Q: What does r2SCAN give for orthorhombic Sc7Au2Te2 (Imm2, No. 44)?
A: The interband ε2 (3 eV) is 9.9 and the interband ε2 (5 eV) is 6.7.

Q: What does r2SCAN give for monoclinic Co4MnS8 (C2/m, No. 12)?
A: The site moments (Mn) is 3.46 μB.

Task: estimate the r2SCAN+rVV10 result for monoclinic Rb3Tb2HoTe6 (C2/m, No. 12).
Answer: volume 36.7 Å³ per atom

Q: What does HSE06 give for orthorhombic ordered PbTe0.25Se0.75 (Cmmm, No. 65)?
A: The calculated least direct gap is 0.58 eV and the calculated band gap with spin-orbit coupling is 0.00 eV.